Compound  System  Theory  Remark  Mean formation energy per adsorbate (16.3 per nm², against BH3(g) and H2(g)) [eV]  Mean formation energy per adsorbate (19.8 per nm², against BH3(g) and H2(g)) [eV]  Mean formation energy per adsorbate (20.7 per nm², against BH3(g) and H2(g)) [eV]
Rh(100) with an adlayer of B atoms  A = 1.16 nm²  RPBE//rev-vdW-DF2  the surface itself rearranges; may be far too high, as forms that rebuild the surface were set aside; the thin slab's top layer has slid  -1.68  -1.61  -1.57